Calculations on a neutral Ti vacancy (site 2 of 2) in Ti6ZnBi (P-6m2) (24-atom cell) with r2SCAN meta-GGA yield a mean outward displacement of first-shell atoms from the defect site of -0.014 angstrom and a maximum displacement of a host atom from its unrelaxed position of 0.077 angstrom.